Calculated properties

Crystal; Space group; Case; Method; Lattice constant a [Å]; Lattice constant c [Å]; Density ρ [g/cm3]; Mean NN distance [Å]; Minimum first-shell coordination distance d_min of C [Å]; Longest C–neighbour distance in the first coordination sphere [Å]
Sn3Si3C8; R3m, #160; 3 GPa; r²SCAN; 3.236; 55.65; 5.294; 1.889; 1.580; 2.192